Simulation summary

At the PBEsol ΔSCF on r2SCAN+rVV10 geometries level, an O atom (bonded to C, and to Al of the surface) of intact adsorbed HCOOH on uncovered (111) face of aluminum (coverage 0.91 per nm²) (remark: not checked against measurements) shows an O 1s binding energy shift relative to O bonded to C in gas-phase HCOOH (work function of the adsorbate-free surface added) of -3.58 eV.
According to HSE06 ΔSCF on r2SCAN geometries, an O atom (neighbours Ga at 1.84 Å (which has 5 O), Ga at 1.85 Å (4 O), In at 2.15 Å (6 O)) in a-InGaO (In:Ga = 1:2) (defect-free, quenched sample 7) (remark: not checked against measurements; a learned potential made the glass) has an O 1s chemical shift in binding energy, referenced to the average of all O sites in the defect-free film of -0.06 eV.
At the LAK ΔSCF on r2SCAN geometries level, an O atom (neighbours Ga at 1.86 Å (which has 4 O), Ga at 1.90 Å (5 O), Ga at 1.90 Å (5 O)) in a-InGaO (In:Ga = 1:5) (defect-free, quenched sample 6) (remark: not checked against measurements; a learned potential made the glass) shows an O 1s chemical shift in binding energy, referenced to the average of all O sites in the defect-free film of 0.04 eV.
According to r2SCAN ΔSCF, an O atom (neighbours Zn at 1.93 Å (which has 4 O), Zn at 2.01 Å (5 O), In at 2.11 Å (6 O), Zn at 2.23 Å (4 O); 3.99 Å from the defect) at interstitial H (charge -1; as H on metal; nearest metals Zn at 1.5 Å, Zn at 1.8 Å, Zn at 2.1 Å, Zn at 2.7 Å and Zn at 3.1 Å) in amorphous In-Zn oxide (In:Zn = 1:3) (remark: not checked against measurements; a learned potential made the glass; usually not the lowest form at this charge; without the cell's charged background, about 0.2 eV higher per unit of positive charge) has an O 1s chemical shift in binding energy, referenced to the average of all O sites in the defect-free film of -0.24 eV.
At the PBEsol ΔSCF on r2SCAN+rVV10 geometries level, an O atom (in a molecule with no bond to the surface; bonded to C and Si; accepting an H bond from N; one of 3 alike) of intact adsorbed SiPh(OMe)3 on β-Si3N4(0001) with 6.0 NH2 and 6.0 NH per nm² (coverage 0.67 per nm²) (remark: not checked against measurements) shows a core-level O 1s binding-energy shift (relative to O bonded to C and Si in gaseous SiPh(OMe)3) of -0.78 eV.
At the HSE06 ΔSCF on r2SCAN geometries level, the Sc-Cu pair (Sc_Hf–Cuᵢ) in m-hafnia (charge +2, atom: O with 1 Cu at 1.82 Å, 2 Hf at 2.16 to 2.22 Å and 1 Sc at 2.23 Å, 1.8 Å from the defect) (remark: such values missed their lab check) shows an O 1s core-level shift relative to the same site in the perfect crystal of 1.24 eV and an O 1s core-level shift with respect to the site-averaged pristine bulk value of 0.98 eV.
At the PBEsol ΔSCF on r2SCAN+rVV10 geometries level, an O atom (bonded to C and Si, and to Ru of the surface; one of 2 alike) of intact adsorbed (3-aminopropyl)triethoxysilane on uncovered (0001) face of ruthenium (coverage 0.63 per nm²) (remark: not checked against measurements) shows a core-level O 1s binding-energy shift (relative to O bonded to C and Si in gaseous APTES, after adding the adsorbate-free surface's work function) of 0.63 eV.
At the r2SCAN ΔSCF level, an O atom (neighbours Ga at 1.84 Å (which has 4 O), Ga at 1.88 Å (5 O), Ga at 1.93 Å (5 O)) in a-GaZnO (Ga:Zn = 5:1) (defect-free, quenched sample 8) (remark: not checked against measurements; a learned potential made the glass) shows an O 1s chemical shift in binding energy, referenced to the average of all O sites in the defect-free film of -0.21 eV.
According to HSE06 ΔSCF on r2SCAN geometries, an O atom (neighbours Ga at 2.02 Å (which has 5 O), In at 2.19 Å (5 O), In at 2.30 Å (6 O), In at 2.37 Å (6 O)) in a-InGaO (In:Ga = 3:1) (defect-free, quenched sample 6) (remark: not checked against measurements; a learned potential made the glass) has an O 1s chemical shift in binding energy, referenced to the average of all O sites in the defect-free film of 0.20 eV.
According to HSE06 ΔSCF on r2SCAN geometries, an O atom (of a hydroxyl; neighbours Ga at 1.86 Å (which has 4 O), Ga at 1.97 Å (5 O); H at 0.968 Å; 0.97 Å from the defect) at interstitial H (charge -1; as a hydroxyl; nearest metals Ga at 2.4 Å, Ga at 2.4 Å, Ga at 2.9 Å, Ga at 3.3 Å and Ga at 3.4 Å) in Ga₂O₃ in the amorphous phase (remark: a learned potential made the glass; metals trap two of the electrons; includes a lasting rearrangement of the glass; without the cell's charged background, about 0.2 eV higher per unit of positive charge) has an O 1s chemical shift in binding energy, referenced to the average of all O sites in the defect-free film of 1.82 eV.
According to HSE06 ΔSCF, an added O atom (bonded to 1 Zn at 1.96 Å, 1 Hf at 2.08 Å and 1 In at 2.12 Å; 0.7 Å into the amorphous HfO2 from the interface) at interstitial O (charge -2; 0.7 Å into the amorphous HfO2 from the interface) in a stack of amorphous HfO2 on amorphous In3GaZn2O8 (remark: atoms' shifts narrowly missed their lab check; one small model of the interface; includes a wider rearrangement of the stack) has an E_B − ⟨E_B⟩ for O 1s (average taken inside the amorphous HfO₂ without the defect) of -1.48 eV.
According to PBEsol ΔSCF on r2SCAN+rVV10 geometries, an O atom (bonded to C and Hf, and to Ti of the surface; one of 3 alike) of intact adsorbed Hf(OMe)4 on OH-terminated anatase TiO₂(001) (4.7 terminal OH nm⁻²) (coverage 0.78 per nm²) (remark: not checked against measurements; the real surface's full reconstruction is left out) has a ΔBE(O 1s) vs. O bonded to C and Hf in Hf(OMe)4(g) of 0.25 eV.